Simulation summary

When a defect pair of N substituting for O and F substituting for O (NO–FO) in cubic yttrium sesquioxide (charge +1, spin 1/2, about C1 symmetry) is calculated with r²SCAN on HSE06 geometries, the total fluorine spin population is 0.00 electrons, the total nitrogen spin population is 0.84 electrons, the total oxygen spin population is 0.13 electrons and the total yttrium spin population is 0.02 electrons.

When a defect pair of F at an interstitial site and Ti substituting for Hf (Fᵢ–Ti_{Hf}) in monoclinic hafnium(IV) oxide (charge -2, spin 1/2, about C1 symmetry) is calculated with PBEsol on HSE06 geometries, the total fluorine spin population is 0.01 electrons, the total hafnium spin population is 0.06 electrons, the total oxygen spin population is 0.11 electrons and the total titanium spin population is 0.82 electrons.

We ran DFT-HSE06 on a defect pair of N substituting for O and F substituting for O (NO–FO) in zircon-type hafnium(IV) silicate (charge +1, spin 1/2, about Cs symmetry) and found that its total fluorine spin population is 0.00 electrons, its total hafnium spin population is -0.01 electrons, its total nitrogen spin population is 0.87 electrons, its total oxygen spin population is 0.13 electrons and its total silicon spin population is 0.01 electrons.